| crystal | case | method | remark | result |
|---|---|---|---|---|
| Nb_2 cluster on monolayer WSe₂ | lowest form found, unreacted with the surface | rev-vdW-DF2 | the same calculation in r2SCAN+rVV10 missed its lab check; the intact adatom is only metastable | E_b = [n E_adatom/slab − E_cluster/slab − (n − 1) E_slab]/n 1.37 eV; ΔE for detaching one adatom to infinite separation on the surface 2.75 eV |
| 2-atom Nb cluster on the β-Si₃N₄(101̄0) surface terminated by 4.5 NH₂ and 4.5 NH per nm² | lowest form found, unreacted with the surface | HSE06+D3(BJ)//r2SCAN+rVV10 | the same calculation in r2SCAN+rVV10 missed its lab check; may include a change of the surface itself; rests on an intact structure that is metastable against reacting with the surface | E_b = [n E_adatom/slab − E_cluster/slab − (n − 1) E_slab]/n 1.29 eV; ΔE for detaching one adatom to infinite separation on the surface 2.58 eV; cluster binding energy per atom with respect to atoms in vacuum (> 0 if bound) 3.10 eV |
| Ta_6 cluster on α-cristobalite SiO₂(101) (2.4 OSiMe3/nm², 2.4 OH/nm²) | lowest form found, unreacted with the surface | rev-vdW-DF2 | the same calculation in r2SCAN+rVV10 missed its lab check; an atom lies within the surface; may include a change of the surface itself; rests on an intact structure that is metastable against reacting with the surface | E_b = [n E_adatom/slab − E_cluster/slab − (n − 1) E_slab]/n 4.59 eV; ΔE for detaching one adatom to infinite separation on the surface 5.25 eV |
| a 3-atom Sb cluster on W(110), with half a layer of O in threefold hollows (2×1) | lowest form found, unreacted with the surface | PBEsol | the same calculation in r2SCAN+rVV10 missed its lab check; a much lower form may have been missed; a cluster changed between flat and heaped in this method | E_b = [n E_adatom/slab − E_cluster/slab − (n − 1) E_slab]/n -0.03 eV; ΔE for detaching one adatom to infinite separation on the surface 0.00 eV; cluster binding energy per atom with respect to atoms in vacuum (> 0 if bound) 3.67 eV |
| 2-atom Re cluster on a free-standing MoS₂ monolayer with 1/16 of the top-layer S atoms removed | lowest form found, unreacted with the surface | PBEsol | the same calculation in r2SCAN+rVV10 missed its lab check; each separated part has a vacancy of its own; rests on an intact structure that is metastable against reacting with the surface; the flat form isn't level | E_b = [n E_adatom/slab − E_cluster/slab − (n − 1) E_slab]/n 0.33 eV; ΔE for detaching one adatom to infinite separation on the surface 0.67 eV |
| adsorbed tungsten cluster of 2 atoms on clean monoclinic ZrO₂(1̄11) | lowest form found, unreacted with the surface | PBEsol | the same calculation in r2SCAN+rVV10 missed its lab check; rests on an intact structure that is metastable against reacting with the surface | E_b = [n E_adatom/slab − E_cluster/slab − (n − 1) E_slab]/n 1.46 eV; ΔE for detaching one adatom to infinite separation on the surface 2.93 eV; energy per atom relative to the bulk metal 4.29 eV; cluster binding energy per atom with respect to atoms in vacuum (> 0 if bound) 4.86 eV |
| 2-atom W nanocluster on the Si(100)-(2×1) surface whose dimer atoms are each terminated by one Cl | lowest form found, including any reaction with the surface | HSE06+D3(BJ)//r2SCAN+rVV10 | the same calculation in r2SCAN+rVV10 missed its lab check; an atom lies within the surface; includes the cost of raising sunken adatoms to the surface; it reacts with the surface, and a lower structure may well be missing | E_b = [n E_adatom/slab − E_cluster/slab − (n − 1) E_slab]/n 0.64 eV |
| Fe_4 on clean RuO₂(110) | lowest form found, unreacted with the surface | RPBE | the same calculation in r2SCAN+rVV10 missed its lab check; the slab's magnetism may be an artefact | E_b = [n E_adatom/slab − E_cluster/slab − (n − 1) E_slab]/n 0.17 eV; energy per atom relative to the bulk metal 0.76 eV; cluster binding energy per atom with respect to atoms in vacuum (> 0 if bound) 3.51 eV; energy required to break up into separate 2- and 2-atom clusters on the surface 0.87 eV |